DFT results

Within HISS+SOC, δ′-NbN (uniaxial strain ∥ [11-20]: +3%, transverse dimensions constant) is found to have a density of states within about 0.2 eV of the Fermi level of 0.128 states/eV per atom. Within LDA, Ag1 Al6 Sn1 (space group P4/mmm, No. 123) (remark: doubtful) is found to have a density of states within about 0.2 eV of the Fermi level of 0.453 states/eV per atom.